| formula | symmetry | system | theory | remark | result |
|---|---|---|---|---|---|
| Rh₃CuAl₂ | P4/mmm | (110) face | r2SCAN | on (110), O next to Al, H to Rh | barrier to splitting adsorbed H2O in r2SCAN 0.39 eV; transition-state energy for splitting H2O in r2SCAN -0.047 eV |
| HfTi₃N | C2/m | (10-1) face | r2SCAN | on (10−1), next to Ti | barrier to splitting adsorbed H2O in r2SCAN 0.12 eV; transition-state energy for splitting H2O in r2SCAN -1.123 eV; energy of H2O's fragments side by side in r2SCAN -3.76 eV |
| AcAu₃Si | I4mm | (112) face | r2SCAN | on the Si side of (112), O next to Ac, H to Ac and Si | barrier to splitting adsorbed H2O in r2SCAN 0.50 eV; transition-state energy for splitting H2O in r2SCAN -0.435 eV |
| CoB | Pnma | (210) surface | r2SCAN | on (210), O next to B, H to Co | barrier to splitting adsorbed H2O in r2SCAN 1.10 eV; barrier to splitting gaseous H2O in r2SCAN 0.52 eV; transition-state energy for splitting H2O in r2SCAN 0.517 eV |